First-principles data

## K4HfTe4 (space group Pnma)
r2SCAN+rVV10 results
net spin moment: 0.00 μB/atom